First-principles data

| crystal | system | functional | remark | result |
|---|---|---|---|---|
| elemental silicon | pair made of a substitutional Ga atom and interstitial Fe, total spin moment of 4 μB in the +1 charge state and 3 μB in the 0 charge state | HISS | the carrier changes its orbital on the way; such barriers missed their lab check, and real ones can be far lower | Marcus barrier for hole capture in charge state 0 0.18 eV |
| gallium mononitride | pair made of Be replacing Ga and a Ga vacancy, total spin moment of 2 μB in the 0 charge state and 3 μB in the -1 charge state | DD-r2SCAN | the same atoms are lower as another defect; may be a broken-symmetry spin state; the spin is unsure; the carrier changes its orbital on the way; such barriers missed their lab check, and real ones can be far lower | Marcus barrier for hole capture in charge state -1 0.29 eV |